r2SCAN with HSE06's shift gives melt-quenched amorphous Zr0.36Hf0.26Nb0.23Y0.15Ox (remark: a learned potential made the glass) a calculated Tauc gap energy ET of 4.46 eV and a refractive index (633 nm) of 2.168. r2SCAN with HSE06's shift gives amorphous Si86B7Zn7 oxide (remark: a learned potential made the glass) a calculated Tauc gap energy ET of 6.85 eV and a refractive index (633 nm) of 1.495. r2SCAN with HSE06's shift gives melt-quenched amorphous B0.7Mg0.22Si0.08Ox (remark: a learned potential made the glass) a calculated Tauc gap energy ET of 7.03 eV and a refractive index (633 nm) of 1.532. r2SCAN with HSE06's shift predicts that melt-quenched amorphous silicon yttrium oxynitride (Si0.61Y0.39O0.604N0.801) (remark: a learned potential made the glass) has a calculated Tauc gap energy ET of 4.25 eV and a refractive index (633 nm) of 2.029. r2SCAN with HSE06's shift predicts that amorphous Nb40Si32Ti28 oxide (remark: a learned potential made the glass) has a calculated Tauc gap energy ET of 4.34 eV and a refractive index (633 nm) of 1.992. r2SCAN with HSE06's shift gives melt-quenched amorphous Hf0.44Al0.28Ti0.28Ox (remark: a learned potential made the glass) a calculated Tauc gap energy ET of 4.30 eV and a refractive index (633 nm) of 2.100. r2SCAN with HSE06's shift predicts that melt-quenched amorphous Si0.68Ca0.25Zn0.07Ox (remark: a learned potential made the glass) has a calculated Tauc gap energy ET of 5.87 eV and a refractive index (633 nm) of 1.565. r2SCAN with HSE06's shift gives melt-quenched amorphous Ti0.43Nb0.29Si0.28Ox (remark: a learned potential made the glass) a calculated Tauc gap energy ET of 4.27 eV and a refractive index (633 nm) of 2.065. r2SCAN with HSE06's shift gives melt-quenched amorphous silicon yttrium oxynitride (Si0.61Y0.39O1.078N0.484) (remark: a learned potential made the glass) a calculated Tauc gap energy ET of 4.72 eV and a refractive index (633 nm) of 1.871. r2SCAN with HSE06's shift predicts that amorphous Si34Ge29Al28P9 oxide (remark: a learned potential made the glass) has a calculated Tauc gap energy ET of 5.51 eV and a refractive index (633 nm) of 1.542. r2SCAN with HSE06's shift predicts that melt-quenched amorphous HfSiOx (Hf:Si = 63:37) (remark: a learned potential made the glass) has a calculated Tauc gap energy ET of 5.72 eV and a refractive index (633 nm) of 1.859. r2SCAN with HSE06's shift predicts that melt-quenched amorphous Se0.38Ge0.34As0.28 (remark: a learned potential made the glass; this method failed a lab check: Tauc gap, between like materials) has a calculated Tauc gap energy ET of 0.890 eV. r2SCAN with HSE06's shift gives amorphous Hf54Al29Y17 oxynitride with 37% N (remark: a learned potential made the glass) a calculated Tauc gap energy ET of 3.87 eV and a refractive index (633 nm) of 2.215. r2SCAN with HSE06's shift predicts that melt-quenched amorphous Se0.86As0.07Sn0.07 (remark: a learned potential made the glass; this method failed a lab check: Tauc gap, between like materials) has a calculated Tauc gap energy ET of 1.38 eV. r2SCAN with HSE06's shift gives amorphous Ge46As11Te43 (remark: a learned potential made the glass; this method failed a lab check: Tauc gap, between like materials) a calculated Tauc gap energy ET of 0.281 eV. r2SCAN with HSE06's shift gives Si0.56Mg0.44O0.73N0.55 glass (remark: a learned potential made the glass) a calculated Tauc gap energy ET of 4.74 eV and a refractive index (633 nm) of 1.782. r2SCAN with HSE06's shift predicts that melt-quenched amorphous Hf0.6Y0.16Zr0.16Mg0.08Ox (remark: a learned potential made the glass) has a calculated Tauc gap energy ET of 5.33 eV and a refractive index (633 nm) of 2.082. r2SCAN with HSE06's shift gives melt-quenched amorphous B0.31Si0.3Mg0.27Al0.12Ox (remark: a learned potential made the glass) a calculated Tauc gap energy ET of 6.56 eV and a refractive index (633 nm) of 1.548. r2SCAN with HSE06's shift predicts that melt-quenched amorphous hafnium aluminum zirconium oxynitride (Hf0.52Al0.39Zr0.09O0.884N0.614) (remark: a learned potential made the glass) has a calculated Tauc gap energy ET of 3.51 eV and a refractive index (633 nm) of 2.225. r2SCAN with HSE06's shift predicts that melt-quenched amorphous HfZrSiOx (Hf:Zr:Si = 60:28:12) (remark: a learned potential made the glass) has a calculated Tauc gap energy ET of 5.33 eV and a refractive index (633 nm) of 2.071. r2SCAN with HSE06's shift gives amorphous Ta42Ge28Ti19Zr11 oxide (remark: a learned potential made the glass) a calculated Tauc gap energy ET of 4.63 eV and a refractive index (633 nm) of 2.004. r2SCAN with HSE06's shift predicts that melt-quenched amorphous Al0.82Ba0.18Ox (remark: a learned potential made the glass) has a calculated Tauc gap energy ET of 5.66 eV and a refractive index (633 nm) of 1.696. r2SCAN with HSE06's shift gives amorphous Si74Y15Ge11 oxide (remark: a learned potential made the glass) a calculated Tauc gap energy ET of 6.33 eV and a refractive index (633 nm) of 1.559. r2SCAN with HSE06's shift gives amorphous Si55Ca20Zr17B8 oxide (remark: a learned potential made the glass) a calculated Tauc gap energy ET of 6.04 eV and a refractive index (633 nm) of 1.638.